near-interface H-decorated Al_Si defect in the polar-face SiO2/4H-SiC stack, d = 5.9 Å into 4H-SiC, interface 1: SiO2/Si-face 4H-SiC(0001) by r²SCAN (remark: one site in one model; shallow levels aren't counted) → thermodynamically stable charge state over the entire 4H-SiC band gap 0.00 e